formula; symmetry; functional; formation energy [eV/atom]
RbHgTlTe; No. 216; r²SCAN+rVV10; -0.5
Nb₃AuGa; No. 198; r2SCAN; -0.2